Simulation summary

Compound & System & Method & Remark & Result \\
\hline
GaN (wurtzite), In content 8.33% of cation sites & (0001) film at 0% biaxial strain, one quasi-random Ga44In4N48 cell & HSE06 on r²SCAN+rVV10 geometries & this method missed its lab check & calculated band gap (counting any defect levels) 2.9 eV \\
layered hexagonal AlN alloyed with Zn and Zr (16.7% and 16.7% of the cation sublattice, respectively), flat layers imposed & stress-free, one quasi-random Al32Zn8Zr8N48 cell & DFT (PBEsol) & not checked against measurements & relative energy with respect to the wurtzite phase 133.6 meV per formula unit \\
MoONCl3* + H* → MoONCl2* + HCl* on the Mo/N-terminated β-Mo2N(001) surface & - & RPBE//rev-vdW-DF2 & the saddle is mainly another motion than the bond's breaking & activation barrier from reactants adsorbed at infinite separation 2.03 eV \\
gas-phase reaction HfI4 + Si(NH2)4 → Hf(NHSi(NH2)3)I3 + HI & second reactant: a molecular model of an amino group; surface modeled: silicon nitride & PW6B95-D3(BJ)//ωB97X-D3(BJ) & not checked against measurements; another of the model's groups binds in the highest saddle, which may lie too low & 298 K activation enthalpy for the singlet channel measured from the separated-reactant asymptote -20.0 kJ/mol \\